Calculated properties

According to r2SCAN+rVV10, the reaction Ru(EtCp)2 → C14H17Ru* + H* (by C-H scission; Ru(EtCp)2 = bis(ethylcyclopentadienyl)ruthenium) at a full inhibitor layer of pyrrole (bound by pyrrole → C4H4N* + ½ H2; 4.0 per nm²) on clean copper (111) surface (simulation cell cross-section 1.48 nm²) has a reacting C–H bond distance at the saddle point of 2.03 angstrom, a reacting H–Cu bond distance at the saddle point of 1.74 angstrom and a reacting C–Cu bond distance at the saddle point of 3.36 angstrom.
At the r2SCAN+rVV10 level, the reaction Hf(NMe2)4 → C8H23HfN4* + H* (by C-H scission; Hf(NMe2)4 = tetrakis(dimethylamido)hafnium) at a full inhibitor layer of 1,3-dimethylimidazol-2-ylidene (bound by IMe → C5H7N2* + ½ H2; 3.8 per nm²) on bare Ru(0001) (1.57 nm² cell) shows a reacting C–H bond distance at the saddle point of 1.89 angstrom, a reacting H–Ru bond distance at the saddle point of 1.86 angstrom and a reacting C–Ru bond distance at the saddle point of 3.65 angstrom.
At the r2SCAN+rVV10 level, the reaction ZnEt2 → C4H9Zn* + H* (by C-H scission; ZnEt2 = diethylzinc) at a full inhibitor layer of aniline (bound by aniline → C6H6N* + ½ H2; 2.6 per nm²) on clean molybdenum (110) surface (simulation cell cross-section 1.54 nm²) (remark: the inhibitors move aside, over an unknown barrier) shows a reacting C–H bond distance at the saddle point of 1.62 angstrom, a reacting H–Mo bond distance at the saddle point of 1.78 angstrom and a reacting C–Mo bond distance at the saddle point of 2.13 angstrom.
At the r2SCAN+rVV10 level, the reaction HfCp(NMe2)3 → C11H22HfN3* + H* (by C-H scission; HfCp(NMe2)3 = (cyclopentadienyl)tris(dimethylamido)hafnium) at a full inhibitor layer of diethyl sulfide (bound by Et2S → C2H5S* + C2H5*; 2.7 per nm²), less one molecule per cell, on bare W(110) (1.48 nm² cell) (remark: an unconfirmed saddle; the inhibitors move aside, over an unknown barrier) shows a reacting C–H bond distance at the saddle point of 1.59 angstrom, a reacting H–W bond distance at the saddle point of 1.83 angstrom and a reacting C–W bond distance at the saddle point of 3.23 angstrom.
At the r2SCAN+rVV10 level, the reaction Hf(NMe2)4 → C8H23HfN4* + H* (by C-H scission, on the surface's metal atoms; Hf(NMe2)4 = tetrakis(dimethylamido)hafnium) at a full inhibitor layer of butanal (bound by butanal → C4H7O* + ½ H2; 5.6 per nm²), less one molecule per cell, on pristine (100) surface of TiN (simulation cell cross-section 1.78 nm²) (remark: an unconfirmed saddle) shows a reacting C–H bond distance at the saddle point of 1.96 angstrom, a reacting H–Ti bond distance at the saddle point of 2.17 angstrom and a reacting C–Ti bond distance at the saddle point of 2.40 angstrom.
At the r2SCAN+rVV10 level, the reaction Ru(EtCp)2 → C14H17Ru* + H* (by C-H scission; Ru(EtCp)2 = bis(ethylcyclopentadienyl)ruthenium) at a full inhibitor layer of (dimethylamino)trimethylsilane (bound by SiMe3(NMe2) → SiC5H14N* + ½ H2; 2.0 per nm²), less one molecule per cell, on clean cobalt (0001) surface (simulation cell cross-section 1.47 nm²) shows a reacting C–H bond distance at the saddle point of 1.43 angstrom, a reacting H–Co bond distance at the saddle point of 1.52 angstrom and a reacting C–Co bond distance at the saddle point of 2.60 angstrom.